First-principles data

With LAK on r²SCAN geometries, we obtain for an O atom (bonded to 2 In and 1 Ga; 3.59 Å from the defect) at an O vacancy holding two H (charge 0; as two H on metals; the missing O was bonded to 1 In, 1 Ga and 1 Zn; nearest metals Zn at 2.6 Å, In at 2.6 Å, Ga at 2.7 Å, Zn at 2.9 Å and Zn at 3.2 Å) in InGaZnO4 in a low-density amorphous state at 5.53 g/cm³ (remark: such values missed their lab check; a learned potential made the glass) a ¹⁷O quadrupolar coupling constant C_Q of 4.91 MHz.